DFT results

Pd6Al5 (Immm) by DFT (PBEsol) -> elastic Debye temperature 318.7 K